DFT results

According to r2SCAN+rVV10, Ca2PbCl6 (Immm) has a V/N of 25.8 A^3/atom.

According to r2SCAN, Ta2OsB2 (P4/mbm) has a K0 of 320 GPa.